Calculated properties

* Ta4Pd3Pt (Fmm2): DFT-PBEsol mean density of states in a window of roughly ±0.2 eV centred on E_F 0.922 states/eV per atom
* Ta2Cr (I4/mmm), ε_[110] = +1%, uniaxial: DFT-PBEsol mean density of states in a window of roughly ±0.2 eV centred on E_F 1.128 states/eV per atom, Fermi velocity averaged over the Fermi surface 3.933 10⁵ m/s, E_strain 0.263 meV atom⁻¹, σ_uniaxial (tensile > 0) 0.981 GPa
* Rh3Zn (Imm2), under biaxial strain of -0.75% in the (100) plane: DFT-PBEsol mean density of states in a window of roughly ±0.2 eV centred on E_F 0.678 states/eV per atom, Fermi velocity averaged over the Fermi surface 4.254 10⁵ m/s, E_strain 2.349 meV atom⁻¹, mean biaxial stress (tension positive) -3.538 GPa
* Ag3In (I4/mmm), ε_[001] = -1.6%, uniaxial: DFT-PBEsol mean density of states in a window of roughly ±0.2 eV centred on E_F 0.278 states/eV per atom, Fermi velocity averaged over the Fermi surface 13.23 10⁵ m/s, E_strain 0.424 meV atom⁻¹, σ_uniaxial (tensile > 0) -0.629 GPa
* Sc5Rh4Cu (P4/mmm), +1.5% shear strain between [100] and [001]: optPBE-vdW mean density of states in a window of roughly ±0.2 eV centred on E_F 0.455 states/eV per atom, E_strain 0.594 meV atom⁻¹, shear stress σ_s 0.762 GPa
* Ge3S2Te4 (P3m1): vdW-DF-cx mean density of states in a window of roughly ±0.2 eV centred on E_F 0.649 states/eV per atom
* YCo2B2 (I4/mmm), on the lattice of YCo2P2: hybrid DFT (HSE06) mean density of states in a window of roughly ±0.2 eV centred on E_F 0.246 states/eV per atom
* Nb4Al3 (I4/mmm): DFT-PBEsol mean density of states in a window of roughly ±0.2 eV centred on E_F 0.961 states/eV per atom
* Y4SnWS2 (P2/m): DFT-PBEsol (remark: doubtful: it relaxed to a cell whose proportions differ from the given one's by over 8%) mean density of states in a window of roughly ±0.2 eV centred on E_F 0.659 states/eV per atom, Hill-averaged shear modulus G_H 33.93 GPa, modulus of elasticity (Hill average) 89.85 GPa, VRH Poisson's ratio 0.324, polycrystalline P-wave velocity 4.445 km s⁻¹, aggregate shear-wave velocity V_S 2.268 km s⁻¹
* FeCuSb2O6 (R3): WC mean density of states in a window of roughly ±0.2 eV centred on E_F 0.154 states/eV per atom, spin polarization P close to the Fermi level 13.99 %, largest local magnetic moment (spin contribution) 3.614 μB
* RhAgNiAl5 (P3m1), at 6 GPa: SCAN mean density of states in a window of roughly ±0.2 eV centred on E_F 0.211 states/eV per atom
* Fe6CoGe (P4/mmm): DFT (LDA) mean density of states in a window of roughly ±0.2 eV centred on E_F 0.950 states/eV per atom, spin polarization P close to the Fermi level -18.79 %, largest local magnetic moment (spin contribution) 2.313 μB
* Ca2CrO4 (I4/mmm): DFT-PBEsol mean density of states in a window of roughly ±0.2 eV centred on E_F 0.324 states/eV per atom, spin polarization P close to the Fermi level 85.76 %, largest local magnetic moment (spin contribution) 1.357 μB
* MoCo3Si4 (R3): DFT-PBEsol mean density of states in a window of roughly ±0.2 eV centred on E_F 0.750 states/eV per atom
* CoAu2In2 (P3m1): r2SCAN+SOC mean density of states in a window of roughly ±0.2 eV centred on E_F 0.496 states/eV per atom, largest local magnetic moment (spin contribution) 1.641 μB, max. abs. orbital moment on a single atom 0.078 μB
* Ti6RuTeSe (P-6): r2SCAN-L mean density of states in a window of roughly ±0.2 eV centred on E_F 1.021 states/eV per atom
* TiTa3B4 (Pmm2): DFT-PBEsol mean density of states in a window of roughly ±0.2 eV centred on E_F 0.243 states/eV per atom
* PbTi2NbO6 (Fm-3m), at 8 GPa: DFT (r2SCAN) (remark: doubtful: a missing or small moment may come from starting with too little spin, or none) mean density of states in a window of roughly ±0.2 eV centred on E_F 0.625 states/eV per atom, largest local magnetic moment (spin contribution) 0.000 μB
* ScNbRuIn (P4mm), ε_[100] = +1.6%, uniaxial: mTASK mean density of states in a window of roughly ±0.2 eV centred on E_F 0.673 states/eV per atom, Fermi velocity averaged over the Fermi surface 2.771 10⁵ m/s
* V4AlB5 (Amm2), at 4.5 GPa: OFR2 mean density of states in a window of roughly ±0.2 eV centred on E_F 0.459 states/eV per atom
* nickel trialuminide (P6_3/mmc), cell parameters taken from IrAl3: hybrid DFT (HSE06) mean density of states in a window of roughly ±0.2 eV centred on E_F 0.359 states/eV per atom
* Ag2NiAu (P4/mmm): DFT (r2SCAN) (remark: doubtful: the average over energy may be far from the value at the Fermi level itself, and can even change the other way) mean density of states in a window of roughly ±0.2 eV centred on E_F 0.598 states/eV per atom
* Sc2VAlO6 (R3): DFT (r2SCAN) mean density of states in a window of roughly ±0.2 eV centred on E_F 0.622 states/eV per atom, spin polarization P close to the Fermi level 100 %, largest local magnetic moment (spin contribution) 1.813 μB
* molybdenum diarsenide (Cmc2_1), at 12 GPa: DFT-PBEsol mean density of states in a window of roughly ±0.2 eV centred on E_F 0.179 states/eV per atom
* Hf2TiSSe5 (P3m1): rev-vdW-DF2 mean density of states in a window of roughly ±0.2 eV centred on E_F 0.143 states/eV per atom
* CoNi2Pd2Cu3 (P4mm): DFT-PBEsol mean density of states in a window of roughly ±0.2 eV centred on E_F 0.938 states/eV per atom, spin polarization P close to the Fermi level -59.76 %, largest local magnetic moment (spin contribution) 1.883 μB
* Ni2Pd4Ge3 (Amm2): DFT-PBEsol mean density of states in a window of roughly ±0.2 eV centred on E_F 0.320 states/eV per atom
* Ba3Ag3AuIn2 (Cm), under biaxial strain of -0.5% in the (100) plane: DFT (LDA) mean density of states in a window of roughly ±0.2 eV centred on E_F 0.657 states/eV per atom
* CaLaFe4Ge4 (P4/mmm): MS-PBEl mean density of states in a window of roughly ±0.2 eV centred on E_F 0.567 states/eV per atom, spin polarization P close to the Fermi level 10.30 %, largest local magnetic moment (spin contribution) 2.493 μB
* Nb3V5Pd (Imm2): DFT-PBEsol mean density of states in a window of roughly ±0.2 eV centred on E_F 1.011 states/eV per atom
* Ti6Cd2P (P-62m): DFT (r2SCAN) mean density of states in a window of roughly ±0.2 eV centred on E_F 1.227 states/eV per atom
* Au2Al (Immm), on the lattice of Cd2Al: OFR2 mean density of states in a window of roughly ±0.2 eV centred on E_F 0.387 states/eV per atom, Fermi velocity averaged over the Fermi surface 9.877 10⁵ m/s